We ran SevenNet-l3i5 (machine-learned potential) on IrRuO₄ [P2₁] ((2+2) SL) and found that its energy of formation is -0.82 eV/atom. We ran DFT (PBEsol) on Nb₂Pd₃Pt₃ [Pmmn] ((2+2) SL) and found that its energy of formation is -0.59 eV/atom.